* cubic Ir₃Sn₇ (space group No. 229), DFT-r2SCAN optimised crystal structure: GGA-PBEsol Fermi velocity averaged over the Fermi surface 3.73 ×10⁵ m/s